Formula  Symmetry  System  Theory  Result
monoclinic Ba₈AuN₂  C2/m, no. 12  -  optB88-vdW  DOS near EF (about ±0.4 eV) 0.926 states/eV per atom
tetragonal TaW₇  P4̄m2, no. 115  -  r2SCAN  DOS near EF (about ±0.4 eV) 0.478 states/eV per atom; alloy formation energy referenced to the Pm3̄n phases of tantalum and tungsten -23.79 meV/atom
YCu6O8  Fm-3m  -  BEEF-vdW  DOS near EF (about ±0.4 eV) 0.453 states/eV per atom
tetragonal Mo₅Sb₄  I4/m, no. 87  silicon-on-antimony substitution, 1 of 12 replaced  r2SCAN+rVV10+SOC  DOS near EF (about ±0.4 eV) 0.544 states/eV per atom
WGe2  I4/mmm  Ti substituting for W, 1 in 9  r2SCAN  DOS near EF (about ±0.4 eV) 0.271 states/eV per atom
orthorhombic Ni₂SnAs  Pmmn, no. 59  -  N12  DOS near EF (about ±0.4 eV) 0.499 states/eV per atom
hexagonal LaAg₃Zn₂  P6/mmm, no. 191  neutral silver vacancy, 36-atom supercell  HSE06  DOS near EF (about ±0.4 eV) 0.478 states/eV per atom
monoclinic Mn₃Co₂Pt₂Ni₅  Pm, no. 6  -  PBEsol  DOS near EF (about ±0.4 eV) 1.274 states/eV per atom; DOS spin polarization near EF 18.00 %; largest local magnetic moment (spin contribution) 2.972 μB
orthorhombic Sc₃CuZnCd₂Si₂  Amm2, no. 38  -  MS2  DOS near EF (about ±0.4 eV) 0.347 states/eV per atom
tetragonal La₂Au₃AgAl₄  P4̄m2, no. 115  -  SOGGA  DOS near EF (about ±0.4 eV) 0.553 states/eV per atom
Pd2Ge  I4/mmm  -  HSEsol  DOS near EF (about ±0.4 eV) 0.268 states/eV per atom
trigonal Mg₆IrPd₂  P3̄m1, no. 164  neutral palladium vacancy, 36-atom supercell  r2SCAN  DOS near EF (about ±0.4 eV) 0.339 states/eV per atom
La2Ir5B4  Fmmm  Ag substituting for Ir (site 2 of 3), 1 in 15  HSE12s  DOS near EF (about ±0.4 eV) 0.288 states/eV per atom
monoclinic Sc₂CuSe  P2₁/m, no. 11  nitrogen-on-selenium substitution, 1 of 8 replaced  HSE06  DOS near EF (about ±0.4 eV) 0.454 states/eV per atom
Cu3BiO4  Pm-3n  neutral H interstitial, 32-atom cell  GAM  DOS near EF (about ±0.4 eV) 0.392 states/eV per atom
Ba5TaN4F2  Amm2  -  PBEsol  DOS near EF (about ±0.4 eV) 0.252 states/eV per atom
rhombohedral Hf₂Nb₂TiC₅  R3m, no. 160  tantalum-on-titanium substitution, 1 of 4 replaced  rMS-RPBEl  DOS near EF (about ±0.4 eV) 0.278 states/eV per atom
Au2Cu2Sn  I4mm  neutral Sn-on-Au antisite (10-fold site), 25-atom cell  SOGGA  DOS near EF (about ±0.4 eV) 0.294 states/eV per atom
Ti3ZnCN  P-3m1  Si substituting for C, 1 in 8  HSE06  DOS near EF (about ±0.4 eV) 0.302 states/eV per atom
anti-CdI2-type Ta₂C  -  zirconium-on-tantalum substitution, 1 of 18 replaced  PBEsol  DOS near EF (about ±0.4 eV) 0.354 states/eV per atom
tetragonal Pt₃Al  I4/mcm, no. 140  palladium-on-aluminum substitution, doped with 25% palladium  LDA  DOS near EF (about ±0.4 eV) 0.902 states/eV per atom
Ti5Pd  Cmmm  W substituting for Ti (site 3 of 3), 5% W  HISS  DOS near EF (about ±0.4 eV) 0.588 states/eV per atom
Mg2ScZrAu2Ag2  P-4m2  Ta substituting for Zr, 1 in 4  PBEsol  DOS near EF (about ±0.4 eV) 0.520 states/eV per atom
monoclinic BaFeNiP₂  C2, no. 5  neutral barium vacancy, 30-atom supercell  r2SCAN+rVV10  DOS near EF (about ±0.4 eV) 0.491 states/eV per atom; net spin magnetization integrated over the cell 0.000 μB; largest local magnetic moment (spin contribution) 2.392 μB